Q: What does r2SCAN give for In2AlN3 (indium aluminum nitride) (space group R3, No. 146)?
A: The m_h* (harmonic average over directions) is 0.398 m0.

Q: What does r2SCAN give for a sheet of lead selenide (PbSe) (uniaxial strain ε_yy = -0.5%, y in-plane and ⊥ shortest lattice vector) (remark: doubtful)?
A: The m_h* (harmonic average over directions) is 0.144 m0.